## zinc-blende Si0.5Ge0.5, silver-on-silicon substitution (Ag(Si)), an ordered alloy, charge 0, spin 1/2, about Cs symmetry, nucleus: Si with 4 Ge at 2.40 to 2.42 Å, 2.4 Å from the atom with the most spin, mean of 2 alike
HSE results
remark: not the lowest state that a search found; not HSE06's ground state; may be spin-contaminated; sensitive to the k-mesh; rough, as it's sensitive to the k-mesh; the isotropic part lacks core polarization
isotropic ²⁹Si hyperfine coupling a: 15.5 MHz
axial ²⁹Si hyperfine coupling b (A∥ = a + 2b): 2.36 MHz

## beta-Si3N4 (P63/m), interstitial Ir, charge 0, spin 1/2, about C1 symmetry, nucleus: Si with 4 N at 1.72 to 1.74 Å, 3.54 Å from the atom with the most spin
PBEsol on HSE06 geometries results
remark: the isotropic part lacks core polarization
isotropic ²⁹Si hyperfine coupling a: 0.97 MHz
axial ²⁹Si hyperfine coupling b (A∥ = a + 2b): -1.26 MHz

## diamond cubic Si (Fd-3m), Zn on Si's site next to interstitial Ni, charge -1, spin 1/2, about Cs symmetry, nucleus: Si with 4 Si at 2.36 Å, 8.01 Å from the atom with the most spin, mean of 2 alike
r2SCAN on HSE06 geometries results
remark: the isotropic part lacks core polarization
isotropic ²⁹Si hyperfine coupling a: -9.82 MHz
axial ²⁹Si hyperfine coupling b (A∥ = a + 2b): -1.70 MHz

## alpha-quartz SiO2, tin-zirconium pair (Sn(Si)–Zr(Si)), charge +1, spin 1/2, about C1 symmetry, nucleus: Si with 4 O at 1.61 to 1.62 Å, 4.73 Å from the atom with the most spin
r2SCAN on HSE06 geometries results
remark: the isotropic part lacks core polarization
isotropic ²⁹Si hyperfine coupling a: 0.81 MHz
axial ²⁹Si hyperfine coupling b (A∥ = a + 2b): -0.09 MHz

## zircon-type HfSiO4, yttrium-vacancy pair (Y(Hf)–v(O)), charge 0, spin 1/2, about Cs symmetry, nucleus: Si with 3 O at 1.61 to 1.62 Å, with the most spin
r2SCAN on HSE06 geometries results
remark: this charge is never the stable one; the isotropic part lacks core polarization
isotropic ²⁹Si hyperfine coupling a: -573 MHz
axial ²⁹Si hyperfine coupling b (A∥ = a + 2b): -43.5 MHz

## BN (F-43m), O on N's site next to Si on B's site, charge +1, spin 1/2, about Cs symmetry, nucleus: Si with 1 O at 1.66 Å and 3 N at 1.69 to 1.75 Å, part of the defect, 2.54 Å from the atom with the most spin
r2SCAN on HSE06 geometries results
remark: this charge is never the stable one; the isotropic part lacks core polarization
isotropic ²⁹Si hyperfine coupling a: -127 MHz
axial ²⁹Si hyperfine coupling b (A∥ = a + 2b): -19.4 MHz

## 4H-SiC, vanadium-on-silicon substitution paired with a missing carbon atom, 4H polytype, charge +1, spin 1, on the hexagonal site of C and the hexagonal site of Si, about C3v symmetry, nucleus: Si with 4 C at 1.86 to 1.90 Å, 3.09 Å from the atom with the most spin, mean of 6 alike
PBEsol on HSE06 geometries results
remark: the isotropic part lacks core polarization
isotropic ²⁹Si hyperfine coupling a: -13.2 MHz
axial ²⁹Si hyperfine coupling b (A∥ = a + 2b): -0.62 MHz

## θ-Al2O3, magnesium-silicon pair (Mg(Al)–Si(Al)), charge +1, spin 1/2, on the Al site with 4 O at a mean 1.77 Å and the Al site with 6 O at a mean 1.93 Å, about C1 symmetry, nucleus: Si with 4 O at 1.62 to 1.67 Å, part of the defect, 4.38 Å from the atom with the most spin
HSE results
remark: HSE06, which gave the structure, may spread the hole too far; the isotropic part lacks core polarization
isotropic ²⁹Si hyperfine coupling a: 0.16 MHz
axial ²⁹Si hyperfine coupling b (A∥ = a + 2b): -0.22 MHz

## Si2N2O (Cmc21), Co on Si's site, charge 0, spin 5/2, about C1 symmetry, nucleus: Si with 1 O at 1.62 Å and 3 N at 1.71 to 1.73 Å, 2.98 Å from the atom with the most spin
r2SCAN on HSE06 geometries results
remark: the isotropic part lacks core polarization
isotropic ²⁹Si hyperfine coupling a: -1.66 MHz
axial ²⁹Si hyperfine coupling b (A∥ = a + 2b): -0.67 MHz

## monoclinic HfO2, sulfur-silicon pair (S(O)–Si(Hf)), charge -1, spin 1/2, on the O site with 4 Hf at a mean 2.20 Å, about C1 symmetry, nucleus: Si with 3 O at 1.66 to 1.70 Å and 1 S at 2.26 Å, part of the defect and with the most spin
r2SCAN on HSE06 geometries results
remark: this charge is never the stable one; the isotropic part lacks core polarization
isotropic ²⁹Si hyperfine coupling a: -1235 MHz
axial ²⁹Si hyperfine coupling b (A∥ = a + 2b): -38.0 MHz

## zircon (ZrSiO4), missing zirconium atom (v(Zr)), charge -1, spin 1/2, about C1 symmetry, nucleus: Si with 4 O at 1.63 Å, 3.47 Å from the atom with the most spin
r2SCAN on HSE06 geometries results
remark: this charge is never the stable one; the state is in doubt; the isotropic part lacks core polarization
isotropic ²⁹Si hyperfine coupling a: 1.50 MHz
axial ²⁹Si hyperfine coupling b (A∥ = a + 2b): -0.35 MHz